Simulation summary

Tl₂CuBeCl₆ (P2₁/m) by r2SCAN+rVV10 => calculated density 4.60 g cm⁻³, formation energy ΔE_cp relative to the most competing phases 20 meV/atom, cohesive energy per atom 3.31 eV per atom
Na₆Mn₅Se₈ (C2) by r2SCAN (remark: the magnetic order is undecided) => net spin moment 0.26 Bohr magnetons per atom